- gaseous Si(CH2SiMe3)(OMe)3, name: trimethoxy(trimethylsilylmethyl)silane: G0W0@ωB97X-D3(BJ)//ωB97X-D3(BJ) (remark: not checked against measurements) BE of occupied level 27 (levels counted from the highest, degeneracies grouped) 31.6 eV